Calculated properties

Crystal  Space group  System  Functional  Remark  Result
reaction Al(CH3CH(CH2)CH3)2(CH2CHCH2)* → Al(CH3CH(CH2)CH3)(CH2CHCH2)* + CH3CH(CH2)CH3* on Al/Co-terminated CoAl(110)  -  -  harmonic transition-state theory on RPBE//rev-vdW-DF2  a bond is so stretched that an adsorbate may be little more than its pieces; the program warned about an electronic state  log10 of the forward rate constant in s⁻¹ at 200 °C 6.9; log10 of the forward rate constant in s⁻¹ at 300 °C 7.8; log10 of the forward rate constant in s⁻¹ at 400 °C 8.4
clean Mo(110)  -  surface Mo atom (bonded to 10 Mo, and to Cl of the adsorbate; level with the adsorbate-free surface's top heavy atom; one of 2 alike) beside reacted MoO2Cl2 (split into ClMo (on Mo), 2 × O (on Mo) and Cl (on Mo)), coverage 0.89 per nm²  r2SCAN ΔSCF on r2SCAN+rVV10 geometries  its lab check passed, but had no case like this; other products may be lower  Mo 3d5/2 core-level binding energy relative to EF (calibrated against one experimental peak) 227.65 eV; Mo 3d5/2 binding energy shift relative to the substrate peak -0.24 eV; initial-state part of BE(Mo 3d5/2) − BE(substrate Mo 3d5/2) -0.09 eV; final-state term of ΔEB(Mo 3d5/2) relative to the substrate peak -0.15 eV
single H2O inserted as an intact molecule or an OH pair into a low-density (4.75 g/cm³) a-InGaZnO₄ model  -  at a site beside a void where it rests at charge 0 as two hydroxyls, with O bonded to Zn at 2.08 Å, In at 2.22 Å, Zn at 2.23 Å, and O bonded to Zn at 2.01 Å, In at 2.36 Å, In at 2.37 Å  r2SCAN  a learned potential made the glass; not checked against measurements, and a related check on crystals missed; one site in one model  E_2OH − E_molecule -0.55 eV
Mg-doped wurtzite ZnO with Mg on 58.3% of cation sites  -  stress-free, one quasi-random Mg28Zn20O48 cell  r2SCAN+rVV10  -  mean Born effective charge of Mg, ⊥ c 1.86 e; mean BEC of Mg along c 1.94 e; mean Born effective charge of Zn, ⊥ c 1.96 e; mean BEC of Zn along c 2.00 e; mean Born effective charge of O, ⊥ c -1.90 e; mean BEC of O along c -1.97 e
niobium phosphide  I4₁md, No. 109  glide by [010] on the (001) slip plane, between atomic planes 1.91 Å apart  r2SCAN  -  magnitude of the slip vector 3.340 angstrom
interstitial hydrogen in amorphous indium gallium zinc oxide (In:Ga:Zn = 1:2:1)  -  171-atom sample no. 8  HSE06 (relaxed in HSE06) + transition-state theory with r2SCAN prefactors  a learned potential made the glass; the activation energy is too high, to judge by measurements  log10 of the defect diffusion coefficient in cm²/s for charge state +1 at 100 °C -23.3; log10 of the defect diffusion coefficient in cm²/s for charge state +1 at 200 °C -18.6; log10 of the defect diffusion coefficient in cm²/s for charge state +1 at 300 °C -15.5; log10 of the defect diffusion coefficient in cm²/s for charge state +1 at 400 °C -13.3
copper  Fm3̄m, No. 225  freestanding 0.89-nm-thick (100)-oriented thin film, 5 atomic layers, 300 K, current along [001]  r2SCAN  not checked against measurements  G_ball/W 12.0 G₀/nm; Sharvin conductance per unit area 1.04 ×10¹⁵ S/m²; conductance per unit cross section relative to bulk in the ballistic limit 0.936; fraction of bulk conductivity at the same constant scattering time 0.886
amorphous oxide with a metal composition of In:Ga:Zn = 2:1:1  -  In atom (bonded to 6 O; 2.99 Å from the defect) at an O vacancy holding two H (charge +2; as one H on metal and a hydroxyl; the missing O was bonded to 1 In, 1 Ga and 2 Zn; nearest metals In at 1.8 Å, Zn at 2.0 Å, Zn at 2.2 Å, Ga at 2.4 Å and Zn at 3.6 Å)  HSE06 on r2SCAN geometries  such values missed their lab check, which had only other elements; a learned potential made the glass  C_Q (e²qQ/h) of ¹¹⁵In 154 MHz
gas-phase dissociative electron attachment e⁻ + GaH(NMe2) → GaH⁻ + NMe2  -  -  CCSD(T)//ωB97X-D3(BJ)  not checked against measurements  minimum energy thermochemically required for the reaction at 0 K 1.58 eV
vacuum-separated HfO₂ (011) slab containing 8 cation planes and constructed from the non-centrosymmetric orthorhombic structure (space group Pca2_1)  -  polar axis c, with 2 × (F⁻ added on the positive face and O replaced by F on the negative face) per 37 Å² cell  LDA on r2SCAN+rVV10 geometries  not checked against measurements; includes the effect of the field from its faces' net charge; it may have no barrier to the lower form; rough, as the bare film leaves this phase; only metastable  ΔE per added surface charge pair vs. the bare slab (HF consumed, H₂O released, ΔE < 0 is favorable) -1.858 eV
zinc-blende GeSi  -  Se_Ge, ordered model, charge +1, 1 unpaired electron, no free-carrier scattering  HSE06 (partly with r2SCAN force constants) + T-matrix and Boltzmann transport  the same calculation in r2SCAN missed its lab check on dopants that give free carriers; leaves out scattering by the defect's spin or reorientation; from a small supercell, whose images affect the defect strongly; the real, disordered material conducts heat much less well  lattice thermal conductivity at room temperature for a defect concentration of 1 × 10¹⁷ cm⁻³ 132 W/m·K; lattice thermal conductivity (LTC) with 1 × 10^18 defects/cm^3 at room temperature 124 W/m·K; κph (T = 300 K, n_def = 1 × 10¹⁹ cm⁻³) 90.8 W/m·K; κph (T = 300 K, N_def = 1 × 10²⁰ cm⁻³) 42.2 W/m·K; lattice thermal conductivity κL (300 K, 1e21 defects/cm³) 14.0 W/m·K
wurtzite Al0.67Sc0.33N with As on 2.08% of the anion sites  -  stress-free, one quasi-random Al32Sc16N47As cell  HSE06  this method missed its lab check  computed bandgap (counting any defect levels) 3.67 eV
hydrogenated amorphous silicon carbonitride (SiCN:H) with 39% H (modelled as Si36N22C28H54)  -  reaction Si-N + HF → Si-F + H-N of one molecule with one Si-N bond, at one 1.73 Å bond picked as typical, with the attacked Si bonded to 1 H and 3 N, and the leaving N to 3 Si at angles of 100° and 131° to the bond, at the transition state  r2SCAN+rVV10  the glass is a bond-switching model; the attacked bond doesn't fully break; a higher saddle may lie on the way  net charge on the attacked Si by Bader partitioning 3.02 e; net Bader charge on the departing N -2.12 e; AIM charge on the fluorine atom from the reactant molecule -0.82 e; net Bader charge on the transferring H 0.54 e
adsorbed CHF₃ on the hydroxylated (1̄11) surface of monoclinic ZrO₂, with 4.5 bridging OH groups per nm²  -  coverage 0.75 per nm², intact  HSE06-D3//r2SCAN+rVV10  not checked against measurements  adsorption energy E_ads (negative = exothermic) -0.52 eV
H (interstitial) at the CoSi₂(111)∥Ti(0001) coincidence interface (CoSi₂ termination: Si)  -  one solute atom per 0.86 nm², matched at 7:12 surface cells, rotated by 10.9°, Ti strained by -2.2% and -2.2%  PBEsol  not checked against measurements; an idealized interface, with no sites tried inside the Ti; the partner has distorted; the interface was relaxed in a higher electronic state  ΔE_seg for the preferred segregation site, vs an interstitial site in bulk CoSi₂ (<0 = bound) -1.64 eV
In₂O₃ (amorphous)  -  O atom (neighbours In at 1.99 Å (which has 5 O), In at 2.06 Å (6 O), In at 2.11 Å (6 O)), defect-free, quenched sample 3  r2SCAN  not checked against measurements; a learned potential made the glass  O 1s binding energy shift in the initial-state approximation, relative to the O mean in the pristine film -0.57 eV